Formula, Space group, Case, Method, Remark, Result, experiment
TaAl, No. 166, -, RPBE, -, calculated band gap 0.0 eV, "TaAl (phase not stated): band gap = 0 eV (metallic, no gap)"
SnBiSbTe4, -, 2D sheet, r2SCAN meta-GGA, doubtful, ionization energy 5.2 eV, -